We ran PBEsol on HSE06 geometries on C on O's site next to Sc on Zr's site in monoclinic ZrO2 (space group P21/c) (charge 0, spin 1/2, on the O site with 3 Zr at a mean 2.09 Å, about C1 symmetry) (remark: this charge is never the stable one) and found that its net unpaired spin on all carbon atoms combined is 0.57 electrons, its net unpaired spin on all oxygen atoms combined is 0.26 electrons, its net unpaired spin on all scandium atoms combined is 0.04 electrons and its net unpaired spin on all zirconium atoms combined is 0.13 electrons.

We ran PBEsol on HSE06 geometries on Re on Si's site in 4H-SiC (space group P63mc) (4H polytype, charge +1, spin 1, on the quasi-cubic site of Si, about C3v symmetry) and found that its net unpaired spin on all carbon atoms combined is 0.39 electrons, its net unpaired spin on all rhenium atoms combined is 1.25 electrons and its net unpaired spin on all silicon atoms combined is 0.36 electrons.